Computed values

Formula  Symmetry  Case  Theory  Remark  γ<sub>surf</sub> [J m-2]
zirconium cobalt silicide ZrCoSi  Pnma  (100) face, 6.4 Å slab  DFT-r2SCAN  -  2.35
Co-Au-Sn compound Co<sub>3</sub>AuSn<sub>2</sub>  P-3m1  (10-10) face, 7.5 Å slab  DFT-PBEsol  -  1.43
Ca2Pt2In  C2/c  (100) surface, 14.5 Å film  BEEF-vdW  doubtful: it includes the strain energy of another functional's geometry  0.92
La-Au-Ag-Ga compound LaAu<sub>4</sub>AgGa<sub>2</sub>  R-3m  (11-20) face, 4.4 Å slab  DFT-PBEsol  -  0.92
PtSn4-type IrSn<sub>4</sub>(010)  -  11.5 Å slab  DFT-HSE06  doubtful: it includes the strain energy of another functional's geometry  0.73
Rh-Ni-Al compound Rh<sub>3</sub>NiAl<sub>6</sub>  P3m1  (11-20) face, 8.2 Å slab  DFT-PBEsol  -  1.77
CsRb4I5  Immm  (001) surface, 13.0 Å film  DFT-r2SCAN  -  0.19
lanthanum gallium aluminum germanide La<sub>2</sub>GaAl<sub>2</sub>Ge  P-6m2  (11-20) face, 8.6 Å slab  DFT-HSE06  doubtful: it includes the strain energy of another functional's geometry  1.27